Computed values

Sc8AgAu3Hg2Al2 (Cm, no. 8)
functional: HSE12
remark: doubtful: it includes the strain energy of another functional's geometry
energy of mixing from Sc4Ag2HgAl and Sc4Au2HgAl in the R-3m structure: -2.011 meV/atom